{"compound": "LaThBe2Si2", "space_group": "P-3m1", "method": "DFT (r2SCAN)", "ΔE_f [eV/atom]": -0.65}
{"compound": "LiCuZn", "space_group": "Imma", "method": "DFT-PBEsol", "mean atomic volume [Å³ per atom]": 14.0}